Calculated properties

Q: What does PBEsol give for monoclinic Cu<sub>3</sub>BiSe<sub>4</sub> (C2/m, #12) (remark: without LO-TO splitting)?
A: The top optical phonon is 249 cm⁻¹.

Q: What does SevenNet-l3i5 (machine-learned potential) give for orthorhombic MoIrGeSi (Cmmm, #65)?
A: The lowest optical phonon at the zone centre (negative if imaginary) is 58.87 cm⁻¹.